First-principles data

We ran rev-vdW-DF2 on a HfSSe (S-Hf-Se from the bottom) on ZrS2 bilayer in AbC BcA stacking (stacking listed bottom to top, anions in uppercase, layers strained to a common in-plane lattice constant) (remark: not checked against measurements; sensitive to the choice of valence shells) and found that its energy difference ΔE from the AbC AbC configuration is 27.65 meV per unit cell and its spacing of the atomic planes bounding the van der Waals gap is 3.079 Å.
When a bilayer of BiTeBr (Te-Bi-Br from the bottom) in AbC CaB stacking (stacking sequence read from the bottom up, capital letters denote anions) is calculated with LDA (remark: not checked against measurements), the energy difference ΔE from the AbC AbC configuration is 86.32 meV per unit cell, the spacing of the atomic planes bounding the van der Waals gap is 3.711 Å and the potential step (top vacuum minus bottom vacuum) is -1325.4 mV.
When a bilayer of SnSSe (Se-Sn-S from the bottom) on ZrSe2 midway between AbC AbC and AbC BcA stacking (sites lettered from the bottom, anions in capitals, strained to a common lattice) is calculated with optB86b-vdW (remark: not checked against measurements; sensitive to the choice of valence shells), the energy difference ΔE from the AbC AbC configuration is 24.95 meV per unit cell and the spacing of the atomic planes bounding the van der Waals gap is 3.139 Å.
When a bilayer of HfSSe (Se-Hf-S from the bottom) on HfSSe (S-Hf-Se from the bottom) in AbC BcA stacking (stacking sequence read from the bottom up, capital letters denote anions) is calculated with r²SCAN+rVV10 (remark: not checked against measurements), the energy difference ΔE from the AbC AbC configuration is 20.93 meV per unit cell, the spacing of the atomic planes bounding the van der Waals gap is 3.277 Å, the interlayer shear mode (SM) frequency for rigid layers is 10.1 1/cm and the interlayer breathing mode frequency in the rigid-layer approximation is 27.3 1/cm.